Simulation summary

r2SCAN meta-GGA predicts that an In atom (bonded to 6 O; 3.71 Å from the defect) at an O vacancy holding one H (charge +1; as H on metal; the missing O was bonded to 3 In and 1 Zn; nearest metals Zn at 2.1 Å, In at 2.1 Å, In at 2.6 Å, In at 2.8 Å and Ga at 3.0 Å) in amorphous InGaZnO4 (remark: not checked against measurements; a learned potential made the glass; the structure isn't a minimum in HSE06; without the cell's charged background, about 0.2 eV higher per unit of positive charge; with the core hole its sign may differ) has an initial-state contribution to the In 1s binding energy shift from the average over In atoms in the defect-free film of 0.15 eV and an initial-state ΔBE(In 1s) vs. the same atom without the defect of 0.26 eV.